crystal; space group; system; functional; remark; result
zincblende indium(III) phosphide; F4̄3m; Pᵢ, charge +3, Td symmetry, atom: the defect's P, with 4 P as neighbours; r2SCAN; "further local modes may be missing; may depend on the cell's size and k-points"; "single-atom (Einstein) wavenumber (stiffest axis, with all other atoms held) 246 cm-1; single-atom (Einstein) wavenumber (middle axis, with all other atoms held) 243 cm-1; single-atom (Einstein) wavenumber (softest axis, with all other atoms held) 242 cm-1"
RuTi; Pm3̄m; Au diffusing by the vacancy mechanism, substituting for Ru, as a complex with a vacant Ru site; r2SCAN; "this method missed its lab check; an upper bound"; activation energy of diffusion at a fixed vacancy concentration 3.82 eV
the fifth intermediate in the aqueous cleavage of the Si-N bond of Si(CH3)(NH2)2-NHSiH3 (a cluster model of SiCN) by HF2⁻ with NH4⁺; -; "3 further explicit waters, etchant at 1 mol/L, its parts already together, associative path; at this point: adduct"; ωB97M-V/SMD//B3LYP-D4; -; "Si-N Wiberg bond order (bond to the leaving group) 0.38; intrinsic atomic orbital charge on the central Si 1.73 e; intrinsic atomic orbital charge on the leaving N -0.91 e"
cubic yttria; Ia3̄; Ge_Y–V_Y complex, charge -1, spin 1/2, on the Y site with 6 O at a mean 2.28 Å and the Y site with 6 O at a mean 2.28 Å, about C1 symmetry, nucleus: Y with 6 O at 2.20 to 2.49 Å, 2.21 Å from the atom with the most spin; r²SCAN on HSE06 geometries; this charge is never the stable one; net spin on the atom (in its Voronoi cell) -0.013 electrons